DFT results

1. Cs$_{4}$HgCrCl$_{8}$ in C2/m, No. 12: r2SCAN+U V/N 33.7 Å3/atom